Calculated properties

We ran r2SCAN+rVV10 on a (100) slab of tetragonal sodium thiophosphate and found that its E_surf is 0.42 J/m^2.